{"formula": "ZrTiCl8", "sg": "P2", "xc": "DFT (r2SCAN)", "remark": "doubtful: it includes the strain energy of another functional's geometry", "energy of mixing ΔE_mix (reference states: ZrCl4 and TiCl4, both in space group P2/c) [meV atom⁻¹]": 1.900}
{"formula": "WMoSTe3", "sg": "Pmc21", "xc": "rev-vdW-DF2", "formation energy [eV per atom]": -0.34}
{"formula": "TiTaSi4", "sg": "#5", "case": "Zr-on-Ti substitution, site fraction 1/5", "xc": "DFT (PBE)", "density of electronic states g(E) within roughly 0.4 eV on either side of the Fermi level [states/eV per atom]": 0.409}
{"formula": "Mg6GaSb", "sg": "#25", "xc": "DFT (PBEsol)", "density of electronic states g(E) within roughly 0.4 eV on either side of the Fermi level [states/eV per atom]": 0.435}
{"formula": "ordered Mg0.5Zn0.5O", "sg": "#123", "case": "neutral F interstitial, 32-atom simulation cell", "xc": "hybrid DFT (HSE06)", "remark": "doubtful", "calculated largest spacing between adjacent energy levels near the Fermi level [eV]": 2.652, "lab value": "Mg0.5Zn0.5O (alloy): band gap 4.5 eV (film)"}
{"formula": "TiNiSi4(11-20)", "sg": "#166", "case": "3.6-Å-thick slab", "xc": "DFT (PBE)", "density of electronic states g(E) within roughly 0.2 eV on either side of the Fermi level [states/eV per atom]": 0.483}
{"formula": "CoNiCuAl3", "sg": "Amm2", "xc": "DFT (r2SCAN)", "density of electronic states g(E) within roughly 0.2 eV on either side of the Fermi level [states/eV per atom]": 0.404}
{"formula": "ZrO2", "sg": "#68", "case": "F-on-O substitution, +1.5% equibiaxial strain parallel to (110), F doping level 12.5%", "xc": "DFT (PBE)", "net spin magnetisation per cell [μB]": 0.990, "maximum local spin moment [μB]": 0.173}
{"formula": "Mo2GaC MAX phase", "case": "neutral O interstitial, 32-atom simulation cell", "xc": "DFT (r2SCAN)", "density of electronic states g(E) within roughly 0.4 eV on either side of the Fermi level [states/eV per atom]": 0.511}
{"formula": "MoN(11-20)", "sg": "#194", "case": "7.1-Å-thick slab", "xc": "vdW-DF-cx", "density of electronic states g(E) within roughly 0.2 eV on either side of the Fermi level [states/eV per atom]": 0.604}
{"formula": "ordered Al1.5Ga0.5O3", "sg": "#146", "case": "neutral H interstitial, 40-atom simulation cell, with respect to the elemental phases", "xc": "WC", "remark": "doubtful: it includes the strain energy of another functional's geometry", "ΔE_f [eV]": 3.39}
{"formula": "ZrSn2Se3S3", "case": "two-dimensional structure", "xc": "DFT (r2SCAN)", "nearest-neighbor distance averaged over all atoms [Å]": 2.617, "thickness d from the bottommost to the topmost atom [Å]": 3.308, "cell parameter a [Å]": 3.746, "b-axis lattice constant [Å]": 19.66, "average distance between S and its 3 nearest neighbours [Å]": 2.592, "average distance between Se and its 3 nearest neighbours [Å]": 2.704}